Simulation summary

bare Mo(110) slab, reaction MoOCl4 → MoOCl3* + Cl* at a full inhibitor layer of butanal (bound by butanal → C4H7O* + ½ H2; 5.9 per nm²), A = 1.54 nm² per cell; r2SCAN+rVV10 (remark: an unconfirmed saddle; the inhibitors move aside, over an unknown barrier); shorter of the two reacting Mo-Cl distances at the TS 2.65 Å; larger reactive Mo-Cl separation at the transition state 3.53 Å
bare W(110) slab, reaction MoO2Cl2 → MoO2Cl* + Cl* at a full inhibitor layer of butanal (bound by butanal → C4H7O* + ½ H2; 4.0 per nm²), A = 1.48 nm² per cell; r2SCAN+rVV10; reacting Mo···Cl separation at the transition state 2.51 Å; reacting Mo···W separation at the transition state 3.67 Å; reacting Cl···W separation at the transition state 3.03 Å
clean (100)-oriented TiN surface, reaction MoOCl4 → MoOCl3* + Cl* at a full inhibitor layer of acetylacetone (enol) (bound by Hacac → C5H7O2* + ½ H2; 3.4 per nm²), A = 1.78 nm² per cell; r2SCAN+rVV10 (remark: its electronic state is in doubt); reacting Mo···Cl separation at the transition state 3.20 Å; reacting Cl···Ti separation at the transition state 3.28 Å